BaSi(PO4)2 in C2/m was studied in r2SCAN0, where its calculated direct band gap equals 8.64 eV, its density equals 3.99 g cm⁻³ and its energy above the lowest-energy combination of other phases equals -22 meV/atom.

La2BiTe in R-3m was studied in r2SCAN+rVV10, where its variation of reflectance R with polarisation at 1064 nm equals 5 points.

Within DFT (r2SCAN), the (111) surface of Heusler Ru2MnGa in Fm-3m is found to have a γ$_{surf}$ of 2.79 J m-2.

alpha-Cu$_{3}$V$_{2}$O$_{8}$ in P-1 was studied in r2SCANh, where its maximum local moment m$_{max}$ equals 0.73 μ_B, its saturation magnetization equals 0.00 T and its energy change from FM to the most stable non-FM ordering equals -4 meV per magnetic atom.

hexagonal Co2Ge in P63/mmc was studied in DFT (r2SCAN), where its 1/α at 30.4 nm (TDDFT) equals 18.9 nm, its 1/α at 58.4 nm (TDDFT) equals 9.1 nm, its reflectivity at 30.4 nm (TDDFT) equals 0.72 % and its reflectivity at 58.4 nm (TDDFT) equals 16.7 %.

NaFeO$_{2}$ in P6$_{3}$/mmc was studied in r2SCAN+U, where its bulk modulus B$_{0}$ equals 127 GPa.

Ba$_{4}$CaCu$_{2}$O$_{6}$(CO$_{3}$) in Amm2 was studied in r2SCAN+U+rVV10, where its calculated direct band gap equals 1.18 eV.

Within hybrid DFT (HSE06), melilite-type Ba$_{2}$MgGe$_{2}$O$_{7}$ is found to have a net magnetic moment μ of 0.00 μB/atom.

Within HSEsol, HgIn$_{4}$Te$_{3}$ in P-43m is found to have a formation enthalpy of -0.21 eV atom⁻¹.

RhSnS in P21/c (temperature: 600, bands: hse06, doping: 19) was studied in Boltzmann transport in two models of scattering (r2SCAN's bands fitted to HSE06's, with spin-orbit coupling), where its dual-sign Seebeck coefficient at 600 K equals -238 μV K⁻¹.

Na$_{13}$Cd$_{3}$ in Amm2 was studied in r2SCAN+rVV10, where its formation enthalpy equals 0.00 eV atom⁻¹.

Within DFT (r2SCAN), Cu2In2TeS3 in C2 is found to have a mean atomic volume of 23.2 Å³/atom.